Simulation summary

With HSE06-D3(BJ)//r2SCAN+rVV10, we obtain for the reaction N-AlMe(OiPr)* + NH2 → N-AlMe(OCMe2)* + NH3 (hydrogen abstraction by a radical; following N-H* + AlMe2(OiPr) → N-AlMe(OiPr)* + CH4; the grafted Al is bonded to one N and one NH2 of the surface) on AlN(10-10), with one NH2 on each top Al and one H on each top N (0.93 nm² cell) (remark: not checked against measurements; no saddle was found) an overall barrier (largest rise from any state to a later one, desorption included) of 0.26 eV.
Calculations on the elementary step CH$_{3}$CHCH$_{2}$* + * → CH$_{2}$CHCH$_{2}$* + H* on Rh(111) with rev-vdW-DF2 (remark: not checked against measurements) yield a reaction energy (each species adsorbed separately) of -0.39 eV.
Calculations on the reaction Ru(dmbd)(CO)3 → Ru(dmbd)(CO)2* + CO (Ru(dmbd)(CO)3 = tricarbonyl(2,3-dimethylbutadiene)ruthenium) on methylated amorphous SiO$_{2}$ with 2.8 Si-CH$_{3}$/nm² and 1.4 OH/nm² (model of SiOCH) (1.45 nm² surface unit cell) with HSE06-D3(BJ)//r2SCAN+rVV10 (remark: r2SCAN+rVV10 missed its lab check on barriers; one patch of a glass that a learned potential made; the slab may have a lower form) yield an activation barrier (from the adsorbed state) of 1.72 eV and a transition-state energy (relative to the separated reactants) of 0.95 eV.
With HISS + transition-state theory with r2SCAN prefactors, we obtain for an O vacancy in amorphous In-Ga-Zn oxide (In:Ga:Zn = 1:3:2) (168-atom sample no. 7) (remark: a learned potential made the glass; not checked against measurements) an activation energy of the defect's diffusivity (charge +2, 100 to 400 °C) of 1.46 eV and a log10 of the diffusivity's Arrhenius prefactor in cm²/s (charge +2, 100 to 400 °C) of -1.1.
Calculations on Y interstitial in a-Ta$_{4}$N$_{5}$ (initial guess: largest voids, structure relaxed, mean across sites) with r2SCAN (remark: a learned potential made the glass) yield a Bader charge of Y (at the easiest hop's saddle) of 1.93 e, a Bader volume of Y (at the easiest hop's saddle) of 13.3 Å³, a magnetic moment of Y (at the easiest hop's saddle) of 0.0 μB and a distance from Y to its nearest atom (at the easiest hop's saddle) of 2.20 Å.
With scalar-relativistic LDA, we obtain for an isolated Na⁰–Hg⁰ atom pair (ΔE = E$_{pair}$ − ΣE_atom, lowest electronic state identified) (remark: not checked against measurements) an interaction energy (0.6 Å apart) of 739.3 eV, an interaction energy (0.7 Å apart) of 436.1 eV, an interaction energy (0.8 Å apart) of 269.7 eV, an interaction energy (0.9 Å apart) of 172.3 eV, an interaction energy (1 Å apart) of 112.3 eV and an interaction energy (1.1 Å apart) of 73.63 eV.
With r2SCAN-D4//ωB97X-D3(BJ), we obtain for the removal of one chlorine atom from an isolated ZrOCl molecule to leave ZrO (remark: not checked against measurements; a ground state's spin is unsure) a bond dissociation energy at 0 K of 4.96 eV.
With transition-state theory on ωB97M-V//r2SCAN+rVV10, we obtain for bis(ethylcyclopentadienyl)ruthenium adsorbed on a full inhibitor layer of (dimethylamino)trimethylsilane (bound by SiMe3(NMe2) + H* → SiC3H9* + C2H7N; 3.9 per nm²), less one molecule per cell, on amorphous Ta$_{2}$O$_{5}$ film surface with an areal OH density of 4.7/nm² (10 Pa gas pressure, 1.27 nm² cell) (remark: not checked against measurements; crowded by its periodic images; one patch of a glass that a learned potential made; the slab has a lower form; with estimated vibrations) a log10 of the equilibrium fractional coverage by the intact molecule, ignoring reactions (250 °C) of -7.4.
With r2SCAN with HSE06 band edges, we obtain for interstitial Ag in hexagonal La2O3 [P-3m1] (with the pure elements as reservoirs) (remark: a lower state may be missing; not checked against measurements) a formation energy with Fermi level in mid gap of 3.27 eV and a most stable charge with Fermi level in mid gap of 1 e.
With r2SCAN ΔSCF on r2SCAN+rVV10 geometries, we obtain for an O atom (in ClMoO2; bonded to Mo, and to Zn of the surface) of the adsorbed product of the step O-H* + MoO2Cl2 → O-MoO2Cl* + HCl on hydroxylated wurtzite ZnO(0001) (5.6 bridging OH/nm²) (θ = 0.92 nm⁻²) (remark: its lab check passed, but had no case like this; the slab has an unscreened polarization field; the slab's own field lowers the top's lines by roughly 0.2 eV against the substrate's; the product may have lower forms; less sure, as electrons probably drifted into a level that the hole pulls down) a core-level O 1s binding energy (from the vacuum level of the adsorbate-free surface, calibrated to one measured line) of 533.61 eV and a core-level O 1s binding-energy shift (relative to the substrate's own line) of 0.33 eV.
With ωB97M-V//ωB97X-D3(BJ), we obtain for gaseous SnCl2(acac) (name: (acetylacetonato)dichlorotin) (remark: not checked against measurements) an adiabatic electron affinity of 3.42 eV.
Calculations on an isolated pair of neutral Kr and Sr atoms (lowest electronic state found, relative to the separate atoms) with scalar-relativistic CCSD(T) (remark: not checked against measurements) yield an interaction energy (0.3 Å apart) of 8706.0 eV, an interaction energy (0.35 Å apart) of 5876.4 eV, an interaction energy (0.4 Å apart) of 4072.4 eV, an interaction energy (0.45 Å apart) of 2945.7 eV, an interaction energy (0.5 Å apart) of 2199.4 eV and an interaction energy (0.6 Å apart) of 1181.4 eV.